Computed values

At the ωB97M-V//ωB97X-D3(BJ) level, the gas-phase dissociative ionization e⁻ + GaCl(OiPr) → Ga(OiPr)⁺ + Cl + 2 e⁻ (remark: not checked against measurements) shows a minimum energy thermochemically required for the reaction at 0 K of 10.95 eV. At the PBE0-D3(BJ)/SMD//B3LYP-D4 level, the aqueous cleavage of the Nb-N bond of NbO(OH)2-NHNbO(OH)2 (a cluster model of the oxidised surface of a nitride of Nb) by acid hydrolysis with H3O⁺ (3 further explicit waters, etchant at 1 mol/L, hydrolysis) (remark: this method missed its lab check; rough, as its top isn't a saddle; the metal has fewer neighbors than in many solids, so may react far more easily than its film; the metal may hold too few waters; ωB97M-V's barriers on metals are below measured ones; forms with a further bridge, which can be much lower, were left out) shows a largest free energy barrier at 25 °C measured from the reactants or any preceding minimum of 26.4 kJ/mol and a log10 of the per-bond transition state theory rate in s⁻¹ at 25 °C in 1 M etchant of 8.2. According to GGA-PBEsol, the Al-doped Σ13 (431)[-111] symmetric tilt GB in fcc Cu (boundary loaded with 1.02 solute atoms per nm²) (remark: the same calculation in r2SCAN missed its lab check) has a min. E_seg, E(most stable segregation site) − E(most stable site in bulk Cu) of -0.24 eV. According to LAK with a full core hole on r2SCAN geometries, an O atom (neighbours Ga at 1.93 Å (which has 6 O), In at 2.16 Å (5 O), In at 2.19 Å (5 O)) in amorphous InGaZnO4 (defect-free, quenched sample 4, 1 eV broadening, energy scale calibrated to ZnO's measured peak) (remark: such values missed their lab check; a learned potential made the glass) has an O K-edge onset energy (σ = 0.25 Mb) of 531.45 eV, a centre of gravity of the oxygen K-edge X-ray absorption spectrum over 528–548 eV of 538.26 eV, a 1st peak energy in O K-XANES (of 3 peaks) of 532.7 eV, an energy of the 2nd of 3 peaks in the O K-edge XANES of 534.6 eV and an E_peak (O K-edge absorption, peak 3 of 3) of 539.0 eV. At the r2SCAN+rVV10 level, an O atom (bonded to H and C, and to Al of the surface) of intact adsorbed EtOH on am-Al2O3 with a surface OH concentration of 7.2 per nm² (surface concentration Γ = 0.90 nm⁻²) (remark: one small patch, and a learned potential made the glass; the surface is metastable, as it has a lower form) shows a length of the O–H bond of 0.97 Å, a length of the O–C bond of 1.45 Å, a distance from adsorbate O to the bonded surface Al atom of 1.97 Å and a vertical offset Δz from the highest non-H atom of the pre-adsorption surface of -0.1 Å. At the PBE0-D3(BJ)/SMD//B3LYP-D4 level, H3O⁺-assisted HF attack on SiH(NH2)2–NHSiH3 (molecular model of hydrogen-rich SiN_x or polysilazane) in water with cleavage of the Si–N bond (3 additional explicit water molecules, 1 M preassociated etchant, associative pathway) (remark: this method missed its lab check) shows a relative Gibbs energy of intermediate 3 (adduct, 25 °C, separated reactants = 0) of -133.2 kJ/mol, a ΔG(TS4) vs. separated reactants (Si–N cleavage, 25 °C) of -111.0 kJ/mol and a free energy of the product complex with respect to the isolated reactants at 25 °C of -140.2 kJ/mol. According to r2SCAN on r2SCAN+rVV10 geometries, a C atom (in C6H18N3Ti; bonded to 3 H and N; one of 6 alike) of the adsorbed product of the step Si-H* + Ti(NMe2)4 → Si-Ti(NMe2)3* + HNMe2 on (2×1)-reconstructed Si(100) surface with each dimer atom capped by one H (surface concentration Γ = 0.85 nm⁻²) (remark: the product may have lower forms) has a ground-state partial charge on C from Bader analysis of 0.39 e, a final-state Bader charge of C, including the core-hole charge of -0.75 e, an adsorbate Bader electron gain in the core-hole state (overstates charge transfer) of 0.19 and a full span of initial-state C 1s XPS shifts within the set of like atoms (highest − lowest) of 0.12 eV. At the rev-vdW-DF2 level, CH3CH2CH3 on the Ru/Si-terminated CsCl-type RuSi(110) surface (remark: this method missed its lab check on binding energies) shows a G_ads (harmonic), 10 Pa, 200 °C of 0.71 eV, a G_ads (harmonic), 10 Pa, 300 °C of 0.93 eV and a G_ads (harmonic), 10 Pa, 400 °C of 1.14 eV.